Computed values

Formula; Symmetry; System; Theory; Remark; Result
H3PO4-facilitated water attack on cluster-modeled SiO2 (Si(OH)3-OSi(OH)F2) with Si-O bond rupture in an aqueous medium; -; microsolvated by 3 extra waters, 1 mol/L etchant, associative route; PBE0-D3(BJ)/SMD//B3LYP-D4; this method missed its lab check; "largest free energy barrier at 25 °C measured from the reactants or any preceding minimum 76.9 kJ mol⁻¹; decadic logarithm of the Eyring–Polanyi rate per bond in s⁻¹ at 25 °C with etchant at 1 mol dm⁻³ -0.7"
Mo3Si; Pm-3n; Mo self-interstitial, most favourable hollow-site position identified, excluding dumbbell configurations; PBEsol + dilute-defect thermodynamics with r²SCAN vibrations; not checked against measurements; "log₁₀ of the thermal-equilibrium defect concentration per lattice site at 400 °C at exact stoichiometry -52.0; log10 of the equilibrium defect concentration per lattice site at 400 °C with 0.2 at.% excess Mo -49.7; log10 of the equilibrium defect concentration per lattice site at 400 °C with 0.2 at.% excess Si -54.3"
the gas-phase dissociative ionization e⁻ + SiMe(NEt2) → SiMe⁺ + NEt2 + 2 e⁻; -; -; B2GP-PLYP-D3(BJ)//ωB97X-D3(BJ); not checked against measurements; 0 K thermochemical threshold energy 10.94 eV
monoclinic HfO2; -; W dopant on a Hf site, +2 charge state, 1 × 10²⁰ defects per cm³, excluding scattering by free carriers, isotropic average; r²SCAN + T-matrix and Boltzmann transport; "this method missed its lab check on dopants that give free carriers; the defect's scattering is probably a little low; the change in the bonds probably reaches beyond the atoms calculated; the host's anharmonic force constants fit less well than usual"; "lattice thermal conductivity reduction at room temperature 7.8 %; increase in inverse thermal conductivity at room temperature 6.5 m K/kW"